{"formula": "ordered Rb2Se0.5Te0.5", "sg": "No. 166", "case": "(11-20) slab, 11.6-Å-thick slab", "xc": "r2SCAN", "surface energy σ [J/m²]": 0.2}
{"formula": "ordered Si0.5Sn0.5", "sg": "No. 69", "case": "(001) slab, H-terminated 5.5 Å slab", "xc": "r2SCAN", "γ (relative to bulk and molecular H2) [J/m²]": 0.821}
{"formula": "Sr2ZnIn2", "sg": "No. 12", "case": "neutral Zn vacancy defect (VZn), 30-site supercell", "xc": "HSE06", "density of states N(E) averaged over approximately EF ± 0.4 eV [states/eV per atom]": 0.571}
{"formula": "AuTe2Cl", "sg": "No. 8", "case": "(010) slab, 6.0-Å-thick slab", "xc": "HSE06", "calculated band-gap energy [eV]": 0.0}